Simulation summary

* TaW<sub>5</sub>Mo<sub>4</sub> (P4/mmm, #123), (110)-oriented surface, 8.9 Å film: PET-OMAD-S (machine-learned potential) γ<sub>surf</sub> 3.23 J/m^2
* silicon(IV) oxide (SiO<sub>2</sub>) (Cmc2<sub>1</sub>, #36), H substitutional on O (H<sub>O</sub>) (site 2 of 5), 1 in 16: LDA (remark: doubtful: it includes the strain energy of another functional's geometry) energy of substitution 7.06 eV
* CoNi<sub>3</sub>Cu<sub>2</sub>Al<sub>6</sub> (Amm2, #38), Si substitutional on Al (Si<sub>Al</sub>) (next to 6 Al, 2 Cu and 6 Ni), 1 in 12: HSE06 energy of substitution 0.54 eV
* omega-titanium, substitutional Pb atom (Pb<sub>Ti</sub>) (14-fold site), 1 in 36: r2SCAN energy of substitution -0.04 eV
* TeSO<sub>4</sub> (Cc, #9), neutral interstitial Li atom (Li<sub>i</sub>), 24-atom cell: TASK calculated widest band gap in the vicinity of the Fermi level 1.403 eV, calculated energy gap between occupied and unoccupied states 1.403 eV
* KLaTa<sub>2</sub>O<sub>6</sub> (Fm-3m, #225), Sr substitutional on K (Sr<sub>K</sub>), 1 in 4: mBEEF (remark: doubtful: it includes the strain energy of another functional's geometry) energy of substitution -0.43 eV
* TiO (P-62m), Fe substituting for Ti (6-fold site), 1 in 18: r2SCAN spin polarization near the Fermi level 12.60 %, net spin magnetization integrated over the cell 4.692 μB, highest spin magnetic moment among all atomic sites 3.419 μB
* Sc<sub>2</sub>Cr<sub>2</sub>CSi<sub>2</sub> (C2/m, #12): HSE12s density of states within about 0.2 eV of the Fermi energy 0.212 states/eV per atom
* Sc2In3 (P4/m), (100) surface, 17.7 Å film: HSE06 (remark: doubtful: it includes the strain energy of another functional's geometry) γ<sub>surf</sub> 1.05 J/m^2
* Cd<sub>6</sub>ZnS<sub>4</sub>Se<sub>3</sub> (R3m, #160), Sb substitutional on S (Sb<sub>S</sub>) (site 3 of 4), 1 in 12: HSE06 (remark: doubtful: a hybrid seldom loses a moment, so this one has probably kept a false state from its start) calculated widest band gap in the vicinity of the Fermi level 1.044 eV, calculated energy gap between occupied and unoccupied states 0.000 eV, net spin magnetization integrated over the cell 0.000 μB, highest spin magnetic moment among all atomic sites 0.000 μB
* ScSnO<sub>2</sub> (R-3m, #166): r2SCAN formation energy from the elements -2.65 eV atom⁻¹
* K<sub>2</sub>AuCoO<sub>4</sub> (Amm2, #38): PBEsol Θ<sub>D</sub> (elastic) 239.9 K